Computed values

monoclinic S3SeV4 (Pm, monoclinic) by PBEsol+DMFT -> maximum PM-phase persistent d-shell moment 0.526 μ_B, largest instantaneous d-electron local moment 1.936 μ_B, ratio of the quasiparticle effective mass to the band mass 1.536
orthorhombic O3Sn2Sr (Cmcm, orthorhombic) by AM05 -> reciprocal of the direction-averaged inverse hole effective mass 0.224 m₀
rhombohedral Mg2NbO6Sc (R3, rhombohedral), Sn_Nb center, 1/4 substitution by TM -> total magnetic moment per cell 1 μ_B, largest single-site spin moment (m_max) 0.094 μ_B
monoclinic Ge2Pt4Sr3 (C2/m, monoclinic), (001) face, 8.5 Å thick by r²SCAN -> D(E) averaged from about 0.2 eV below to about 0.2 eV above EF 0.494 states/eV per atom
orthorhombic C3OZr4 (Cmmm, orthorhombic), V_C^{×} center (site 2 of 2), 32-atom supercell by HSE06 -> D(E) averaged from about 0.4 eV below to about 0.4 eV above EF 0.225 states/eV per atom
cubic Pd3S4 (Fd-3m, cubic), Pd_i^{×} center, 56-atom supercell by AM05 -> D(E) averaged from about 0.4 eV below to about 0.4 eV above EF 0.459 states/eV per atom
rhombohedral Se5Te2Zn7 (R3m, rhombohedral), Li_i^{×} center, supercell size: 42 atoms, reference: pure elements by r²SCAN -> formation energy 0.6 eV
cubic InLiNiZr (F-43m, cubic), Cu_Ni center, 1/8 substitution by HSE06 (remark: doubtful) -> total magnetic moment per cell 0.492 μ_B, largest single-site spin moment (m_max) 0.062 μ_B
triclinic MgNSc3 (P1, triclinic), S_N center (site 2 of 2), 1/6 substitution by LDA (remark: doubtful: it includes the strain energy of another functional's geometry) -> ΔE_sub 0.9 eV
Ag10In3SnSb2 (Pm) by HSEsol -> D(E) averaged from about 0.4 eV below to about 0.4 eV above EF 0.268 states/eV per atom
cubic Ba2CoO6Pt (Fm-3m, cubic), Zn_Co center, 1/4 substitution by PBEsol (remark: not the ground state) -> D(E) averaged from about 0.4 eV below to about 0.4 eV above EF 0.610 states/eV per atom, near-EF spin polarization -53.37 %, total magnetic moment per cell 16.97 μ_B, largest single-site spin moment (m_max) 2.772 μ_B
trigonal Cu2Pt3 (P-3m1, trigonal), (10-10) face, 7.0 Å thick by HISS -> WF 5.0 eV
rhombohedral Ga3VZn3 (R-3m, rhombohedral), neutral vanadium self-interstitial, supercell size: 28 atoms, reference: pure elements by r²SCAN -> formation energy 0.2 eV
hexagonal AlC3Mo2Nb2 (P6_3/mmc, hexagonal) by r2SCAN+SOC -> formation energy per atom -0.5 eV atom⁻¹
orthorhombic HfPV2 (Cmcm, orthorhombic), Vac_P^{×} center, supercell size: 24 atoms, reference: pure elements by HSE06 (remark: doubtful: it includes the strain energy of another functional's geometry) -> formation energy 5.9 eV
tetragonal MgSc2Zn (P4mm, tetragonal) by PET-OMAD-S (machine-learned potential) -> formation energy per atom -0.1 eV atom⁻¹
monoclinic CoCu4NiPt (C2/c, monoclinic) by PBEsol -> mean atomic volume 12 A^3/atom
CaAuCuGe2 (I-4m2) by r²SCAN -> lattice parameter a 4.253 Å, unit cell dimension c 10.42 Å
CoLaNiP2, slab cut parallel to the (100) plane, t ≈ 8 Å, outermost La atoms replaced with Sc by HSE06 -> calculated E_gap 0.0 eV
cubic HfIrMoZr (F-43m, cubic), (110) face, 11.5 Å thick by PBEsol -> calculated E_gap 0.0 eV
monoclinic FeGaPt3 (C2/c, monoclinic), (001) face, 8.7 Å thick by HSE06 -> WF 5.0 eV
orthorhombic Co7Rh3 (Amm2, orthorhombic), (110) face, 7.8 Å thick by r²SCAN -> surface energy σ 2.3 J/m2
rhombohedral Al2As5BIn2 (R3m, rhombohedral) by MACE-MPA-0 (machine-learned potential) -> G_VRH 24.41 GPa, Hill Young's modulus EH 65.07 GPa, C11 102.4 GPa, C12 51.38 GPa, C13 38.60 GPa, C33 122.5 GPa
orthorhombic Ag5Au2Pd (Pbam, orthorhombic), Pd_Au^{×} center, supercell size: 32 atoms, reference: pure elements by HSE06 (remark: doubtful: it includes the strain energy of another functional's geometry) -> formation energy -0.2 eV